Within optB88-vdW//rev-vdW-DF2, the surface reaction SiCl2N(CH3)2(a) → SiClN(CH3)2(a) + Cl(a) on the Si termination of HfSi(210) (unit cell axes b < c < a) (remark: the same calculation in rev-vdW-DF2 missed its lab check) is found to have an activation barrier from the adsorbed reactant of 0.00 eV. Within r²SCAN molecular dynamics, one impact of a neutral 25 eV Ar atom on initially bare TiN(100), after adding 8.4 O per nm² (normal-incidence trajectory, lateral offset 1.91 Å from O (0.2 Å above top) and 0.89 Å from N (2.0 Å below top), T = 0 K) (remark: one trajectory, not a mean) is found to have a greatest recoil energy of any of the slab's O atoms of 0.65 eV. Within r²SCAN + Landauer transport, the L12 Al3Sc Σ5 (310)[001] symmetric tilt boundary with Ni replacing Al (areal solute density 1.89 atoms/nm²) (remark: this method missed its lab check on pure metals' clean boundaries; may not be converged) is found to have a specific resistance added to the clean boundary's of 0.16 fΩ m², a specific resistance of 1.95 fΩ m², a mean electron reflection probability of 53.0 % and a Landauer conductance per area of 0.2715 ×10¹⁵ S/m². An ordered monolayer of the carboxylic acid C12H24O3 (R-COOH → RCOO* + ½ H2, R = 11-hydroxyundecyl) on bare Ag(111) substrate (coverage 4.63 molecules nm⁻², 1 per surface cell) was studied in BEEF-vdW on rev-vdW-DF2 geometries (remark: this kind of calculation missed its lab check; such changes were mostly too negative), where its change in work function on coating equals 0.29 eV. an adlayer of atomic Cl on Al/Cu-terminated η2-CuAl(001) (axes b < c < a) (1.23 nm² cell) was studied in RPBE//rev-vdW-DF2 (remark: not checked against measurements; the surface itself rearranges; may be far too high, as forms that rebuild the surface were set aside), where its mean formation energy per adsorbate (10.6 per nm², against Cl2(g)) equals -1.61 eV. Within HSE, an Ag_{Ga} center in wurtzite gallium(III) nitride (P6_3mc, hexagonal) (charge -1, spin 1/2, about C3v symmetry, nucleus: Ag with 4 N at 2.14 to 2.20 Å, part of the defect, 2.14 Å from the atom with the most spin) (remark: transition-metal guests' couplings missed their lab check; the orbital term is left out, and may be large) is found to have an isotropic ¹⁰⁷Ag hyperfine coupling a of 86.5 MHz and an axial ¹⁰⁷Ag hyperfine coupling b (A∥ = a + 2b) of -29.2 MHz. A nearest-neighbor O_{C}–Mg_{Si} pair in 4H-silicon carbide (4H, charge state -1, S = 1/2, hexagonal C and quasi-cubic Si sites, approximately Cs symmetry) was studied in DD-PBE0 on HSE06 geometries, where its net spin on all the C atoms equals 0.27 electrons, its net spin on all the Mg atoms equals 0.00 electrons, its net spin on all the O atoms equals 0.03 electrons and its net spin on all the Si atoms equals 0.69 electrons. Within HSE, an O vacancy near the interface of monoclinic HfO2(001) on amorphous SiO2 (5.9 Å into the monoclinic HfO2 from interface 1) (remark: one site in one model; shallow levels aren't counted) is found to have a stable charge with the Fermi level at the VBM of monoclinic HfO2 of 2 e and a stable charge with the Fermi level at the CBM of monoclinic HfO2 of -2 e. Within r²SCAN+rVV10, a Si dangling bond with three O back-bonds near the nitrided SiO2/Si0.75Ge0.25(110) interface, with the Si0.75Ge0.25 strained to Si (6.1 Å into the amorphous SiO2 from interface 1, total charge 0, reaction: Si• + HF → Si-F + H) (remark: one path at one site in one model; the released atom ends up bonded, not free; the reactants have a lower arrangement; not checked against measurements) is found to have a forward barrier of 0.84 eV and a reaction energy (final less initial state) of -1.75 eV. A nearest-neighbor V_{O}–Nb_{Zr} pair in monoclinic zirconium dioxide (P2_1/c, monoclinic) (charge 0, spin 1/2, on the O site with 4 Zr at a mean 2.21 Å, about C1 symmetry, nucleus: Zr with 7 O at 2.05 to 2.27 Å, 3.57 Å from the atom with the most spin) was studied in DD-PBE0 on HSE06 geometries (remark: hardly checked against measurements for such a metal; the isotropic part is numerically unsure by about 3 MHz; the isotropic part lacks core polarization), where its isotropic ⁹¹Zr hyperfine coupling a equals -5.13 MHz. interstitial O in amorphous InGaZnO4 of low density (5.53 g/cm³) (charge -1, with O bonded to Zn at 1.93 Å, Zn at 1.99 Å, In at 2.22 Å, In at 2.25 Å) was studied in r²SCAN (remark: a learned potential made the glass), where its Bader charge of that O equals -1.15 e. A nearest-neighbor V_{In}–P_{In} pair in zinc-blende indium(III) phosphide (charge 0, spin 1/2, about Cs symmetry, nucleus: P with 4 P at 2.18 to 2.27 Å, part of the defect, 6.6 Å from the atom with the most spin) was studied in HSE (remark: a lower, rearranged state exists; the isotropic part lacks core polarization), where its principal ³¹P hyperfine value (smallest in size) equals -1.93 MHz, its principal ³¹P hyperfine value (middle in size) equals -2.86 MHz and its principal ³¹P hyperfine value (largest in size) equals -2.91 MHz. Within HSE, Be on Ga's site next to Li on Ga's site in β-Ga2O3 (C2/m) (charge 0, spin 1/2, on the Ga site with 4 O at a mean 1.84 Å and the Ga site with 4 O at a mean 1.84 Å, about C1 symmetry, nucleus: O with 2 Ga at 1.87 to 1.96 Å and 1 Li at 1.93 Å, with the most spin) is found to have a net p spin on the atom (in its PAW sphere) of 0.544 electrons. Within r²SCAN, diffusion of the interstitial H along the coincidence interface of Al3Sc(111) with N-terminated TiN(111) (1:4 lattice match, 0° rotation, strains of -3.4% and -3.4% in TiN) (remark: this method missed its lab check; an idealized interface) is found to have a segregation energy from the same defect in bulk Al3Sc (negative if bound) of -0.90 eV. adsorbed CHCHCHCHCHC on Al/Ru-terminated RuAl(110) was studied in RPBE//rev-vdW-DF2 (remark: the same calculation in rev-vdW-DF2 missed its lab check), where its formation energy (against CH4(g) and H2(g)) equals 7.56 eV. V_Ga near the interface of pseudomorphic Al0.5Ga0.5N on GaN(0001) (4.2 Å into GaN from interface 2, N-polarity (000-1) face of GaN touching Al0.5Ga0.5N, 4 bonds to N) was studied in r²SCAN (remark: one site in one model; one charge is only metastable; the defect moves or rebonds away from this site; the same calculation in HSE06 missed its lab check), where its transition level above valence band of GaN (+4/+3) equals -0.41 eV. Within HISS, a nearest-neighbor V_{Si}–Zr_{Si} pair in quartz (silicon dioxide) (P3_221, trigonal) (total spin moment of 1 μB in the -1 charge state and 0 μB in the -2 charge state) (remark: the same atoms are lower as another defect; it has rearranged away from the named sites; such barriers missed their lab check, and real ones can be far lower) is found to have a classical capture barrier from the configuration-coordinate curves (electron capture at charge -1) of 0.66 eV, a Marcus capture barrier (electron capture at charge -1) of 0.66 eV and a Marcus capture barrier (hole capture at charge -2) of 1.44 eV. the first-formed intermediate of the etch step in which aqueous NH2O⁻ breaks the Si-N linkage of the silicon nitride model compound Si(NHSiH3)3-NH2 (3 further explicit waters, etchant at 1 mol/L, associative path; at this point: adduct) was studied in B3LYP-D4/C-PCM, where its angle between the new bond and the bond to the leaving group equals 86 degrees. Within DD-PBE0 on r²SCAN+rVV10 geometries, the 8-formula-unit SrZrO3 perovskite supercell with 1 Ce substituted for Zr (P-1 phase, no external stress) (remark: not checked against measurements) is found to have a computed band gap of 4.91 eV. Within r²SCAN on HSE06 geometries, a nearest-neighbor H_{i}–Sn_{Ga} pair in ZB gallium(III) arsenide (charge +1, spin 1/2, about C3v symmetry, nucleus: H with 1 As at 1.56 Å, part of the defect, 4.51 Å from the atom with the most spin) (remark: this charge is never the stable one) is found to have an isotropic ¹H hyperfine coupling a of 307 MHz, an axial ¹H hyperfine coupling b (A∥ = a + 2b) of -0.47 MHz and a net spin on the atom (in its Voronoi cell) of 0.138 electrons. HfO2 in the tetragonal P42/nmc structure with S substituted on 1.56% of the anion sites (fully relaxed Hf32O63S supercell) was studied in r²SCAN (remark: not checked against measurements; the tetragonal cell is distorted, and is tetragonal only on average), where its shortest edge of the pseudocubic cell equals 5.128 Å, its middle edge of the pseudocubic cell equals 5.132 Å and its longest edge of the pseudocubic cell equals 5.323 Å. The band of the symmetric N-H stretch of NH2 bonded to N and Rh (one mode per cell) at the reacting site after the step N2H4 → NHNH2* + H* (N2H4 dissociates at a bond to H) on adsorbate-free Rh(111) (cell covering 1.0 square nanometres) was studied in GGA-PBEsol (remark: such values missed their lab check in r2SCAN+rVV10; the product may have lower forms), where its harmonic wavenumber equals 3268 cm-1. Within r²SCAN on HSE06 geometries, Cu on La's site in hexagonal La2O3 (P-3m1) (charge -1, spin 1/2, about Cs symmetry, nucleus: La with 7 O at 2.33 to 2.95 Å, 4.01 Å from the atom with the most spin) (remark: hardly checked against measurements for such a metal; the isotropic part lacks core polarization) is found to have an isotropic ¹³⁹La hyperfine coupling a of 6.35 MHz and an axial ¹³⁹La hyperfine coupling b (A∥ = a + 2b) of 2.28 MHz. the GeH(GeH3)2-H + Br2 reaction (Ge–H oxidation, aqueous, Ge cluster model) (oxidation by a one-step mechanism, 1 mol dm⁻³ etchant, 3 explicit water molecules added) was studied in PBE0-D3(BJ)/SMD//B3LYP-D4 (remark: this method missed its lab check; no saddle was found, so a constrained structure stands in for it), where its Gibbs energy of the transition state relative to the separated reactants (Ge-Br forms, H-Br forms, Ge-H breaks and Br-Br breaks, 25 °C) equals 31.6 kJ/mol. Within r²SCAN with semicore states, a Zn atom (bonded to 4 O at 1.95 to 2.01 Å) in amorphous InZnO_x (In/Zn = 1/5) (melt-quench model no. 3, without defects) (remark: such values missed their lab check; a learned potential made the glass) is found to have a quadrupole coupling C_Q of ⁶⁷Zn of 20.5 MHz. gaseous CF2CFCF2 (name: pentafluoroallyl radical) was studied in binary-encounter-Bethe (BEB) theory on G0W0 levels//ωB97X-D3(BJ) (remark: not checked against measurements), where its electron-impact ionization rate coefficient (Maxwellian electrons, kT = 2 eV) equals 1.6e-16 m³/s, its electron-impact ionization rate coefficient (Maxwellian electrons, kT = 3 eV) equals 1.1e-15 m³/s, its electron-impact ionization rate coefficient (Maxwellian electrons, kT = 5 eV) equals 7.6e-15 m³/s and its electron-impact ionization rate coefficient (Maxwellian electrons, kT = 10 eV) equals 4.9e-14 m³/s. Within r²SCAN+rVV10//rev-vdW-DF2, the reaction Zr(CH3O)(MeCp)2(CH3)(g) + 2 SiH3N(CH3)2(g) → ZrSi2(s) + MeCpH(g) + cyclo[C(CH2)CHCHCHCH](g) + 2 CH3NCH2(g) + 1/2 C2H4(g) + HCHO(g) + 5 H2(g) (MeCpH: 1-methylcyclopentadiene) (remark: this method missed its lab check, putting depositions too far uphill) is found to have an electronic reaction energy of 8.23 eV, a reaction free energy with each gas at 1 bar (200 °C) of 2.65 eV, a reaction free energy with each gas at 1 bar (300 °C) of 1.67 eV and a reaction free energy with each gas at 1 bar (400 °C) of 0.69 eV. Within ωB97M-V/SMD//B3LYP-D4, the TiF3-NHTi(OH)3 + HF/H3O⁺ reaction (aq, Ti–N cleavage, cluster model of oxidized Ti nitride surface) (microsolvated by 3 additional waters, etchant at 1 mol L⁻¹ with its components already associated, alternative to the lowest-energy path found, new group first adds to the metal) (remark: this method missed its lab check; the metal has fewer neighbors than in many solids, so may react far more easily than its film; the metal may hold too few waters; ωB97M-V's barriers on metals are below measured ones; forms with a further bridge, which can be much lower, were left out) is found to have a Gibbs energy barrier at 25 °C (largest rise from the reactants or any minimum reached first) of 45.8 kJ/mol. H3PO4-mediated Si–N bond breaking with H3O⁺ participation in the Si(OH)F2-NHSiH3 cluster model of SiN_x in aqueous media (associative reaction path, 1 M etchant as a preformed complex, 3 added explicit waters) was studied in ωB97M-V/C-PCM//B3LYP-D4 (remark: this method missed its lab check; no saddle was found, so a constrained structure stands in for it), where its Gibbs energy of the third transition state relative to the separated reactants (Si-N breaks, 25 °C) equals 41.6 kJ/mol. the reaction cyclo[C(CH2CH3)CH2CH2CH2CH2]* → cyclo[C(CH2CH3)CH2CH2CH2CH]* + H* on Al-terminated Ni2Al3(10-11) was studied in r²SCAN+rVV10//rev-vdW-DF2 (remark: not checked against measurements), where its reaction energy (each species adsorbed separately) equals -0.34 eV. Within RPBE//r²SCAN+rVV10, the removal of one surface atom as GaCl3(g) on bare In0.5Ga0.5As(110) following chlorine adsorption, 12.3 × 10¹⁴ cm⁻² Cl added (simulation cell with a 1.46 nm² cross-section parallel to the surface) (remark: not checked against measurements; a rebuilt layer, which a real surface needn't reach; an upper bound; the alloy is an ordered stand-in) is found to have a removal energy (at the easiest site found, with any ligands taken from the surface) of 0.13 eV. Within r²SCAN + T-matrix and Boltzmann transport, an Ir_{Al} center in 2H-aluminum nitride (charge state -1, 3 unpaired electrons, free-carrier scattering neglected, directionally averaged) (remark: this method missed its lab check on dopants that give free carriers; the defect's scattering is probably a little low; leaves out scattering by the defect's spin or reorientation) is found to have a lattice thermal conductivity at 300 K (1e17 defects/cm³) of 341 W/(m K), a lattice thermal conductivity at 300 K (1e18 defects/cm³) of 322 W/(m K), a lattice thermal conductivity at 300 K (1e19 defects/cm³) of 256 W/(m K), a lattice thermal conductivity at 300 K (1e20 defects/cm³) of 112 W/(m K) and a lattice thermal conductivity at 300 K (1e21 defects/cm³) of 25.4 W/(m K).